DFT results

## Ga4PN2Sb in I-4
MVS results
CBM effective mass: 0.15 m0

## alpha-silver gallate
hybrid DFT (HSE06) results
CBM effective mass: 0.35 m0

## SrO2 in C2/c
AM05 results
CBM effective mass: 1.06 m0

## PNBrCl in Cm, No. 8, 2/2 superlattice
HSE06+D3 results
CBM effective mass: 2.12 m0

## ordered RbIn0.5Ga0.5AsH in P3m1, No. 156, 1/1 superlattice
MS0 results
CBM effective mass: 0.08 m0

## Zn5CdSe3S3 in R3, No. 146, 2/2 superlattice
DFT (LDA) results
CBM effective mass: 0.12 m0

## BiAlCsH in P3m1, No. 156
TPSS results
CBM effective mass: 0.06 m0

## CdSiAsP in P-4, No. 81, 2/2 superlattice
LMBJ results
CBM effective mass: 0.41 m0

## AlRbAsH in R3m, No. 160
TASK results
remark: doubtful
CBM effective mass: 0.39 m0

## ordered Ag2Si0.5Ge0.5STe2 in Cm, No. 8, 1/1 superlattice
MS-B86bl results
remark: doubtful: the gap is so narrow that the bands may be inverted
CBM effective mass: 0.12 m0

## ordered NaSrZn0.5Hg0.5Bi in P-4m2, No. 115, 1/1 superlattice
DFT (r2SCAN) results
CBM effective mass: 0.21 m0

## ordered Ga0.5In0.5P0.25As0.75 in Pmm2, No. 25
hybrid DFT (HSE06) results
CBM effective mass: 0.05 m0

## Sn2ZnCdTe4 in P3m1, 1 + 1 superlattice
r2SCAN+rVV10 results
remark: doubtful: the gap is so narrow that the bands may be inverted
CBM effective mass: 0.30 m0

## HgMgCd4Se4Te2 in Pmm2, No. 25, 1/1 superlattice
hybrid DFT (HSE06) results
CBM effective mass: 0.11 m0

## BiMg2Ba2SbH2 in P2_1/m, No. 11, 2/2 superlattice
DFT-PBEsol results
remark: doubtful
CBM effective mass: 0.31 m0

## Zn2SSe in I-42d
DFT (r2SCAN) results
CBM effective mass: 0.16 m0

## scheelite-type calcium molybdenum oxide
DFT (r2SCAN) results
CBM effective mass: 2.73 m0

## BiCsS2 in R3m, No. 160
hybrid DFT (HSE06) results
CBM effective mass: 0.25 m0

## Ba2CuAs in Fm-3m
AM05 results
CBM effective mass: 0.14 m0

## MgZn3Hg2S2Se4 in Cm
DFT-PBEsol results
CBM effective mass: 0.07 m0

## post-perovskite magnesium metagermanate
DFT-PBEsol results
CBM effective mass: 0.28 m0

## ordered AgAl0.5Ga0.5S2 in P222_1, No. 17, 2/2 superlattice
DFT (r2SCAN) results
CBM effective mass: 0.22 m0

## In2H2SeS in P-1, No. 2, 2/2 superlattice
TASK results
CBM effective mass: 0.38 m0

## B1 strontium monoxide
DFT (r2SCAN) results
CBM effective mass: 0.51 m0
experiment: electron mass = 0.77 m_e (polaron, Hall mobility)

## PtCsFrH2 in I4mm, No. 107, 3/3 superlattice
DFT-PBEsol results
CBM effective mass: 0.38 m0

## ordered Sn0.5Ge0.5Se2 in P222_1, No. 17, 2/2 superlattice
DFT (r2SCAN) results
CBM effective mass: 0.32 m0

## TaMoO4 in P2/m, No. 10
r2SCAN+D3(BJ) results
CBM effective mass: 0.89 m0

## ordered Rb0.5K0.5BaP in P-4m2, No. 115, 1/1 superlattice
DFT-PBEsol results
CBM effective mass: 0.25 m0

## LiCuSiS3 in P1, 1 + 1 superlattice
TASK results
remark: doubtful
CBM effective mass: 0.58 m0

## ordered Zn0.5Cd0.5CN2 in R-3m, No. 166, 1/1 superlattice
DFT-PBEsol results
CBM effective mass: 0.69 m0

## Zn2PN3 in Cmc21
hybrid DFT (HSE06) results
CBM effective mass: 0.34 m0

## TiGeO4 in I4_1/amd, No. 141
DFT (r2SCAN) results
CBM effective mass: 3.17 m0